DFT results

crystal & space group & theory & cell volume per atom [Å^3/atom] \\
\hline
Y2NiF8 & C2/m & HSE & 13.2 \\
TiPd₂ & I4/mmm, #139 & r²SCAN & 15.3 \\
MgLa₃Al₂ & P4/mmm, #123 & PET-MAD-S 1.6 (machine-learned potential) & 29.1 \\
RhPt₂Zn₃ & P4/mmm, #123 & r²SCAN & 13.8 \\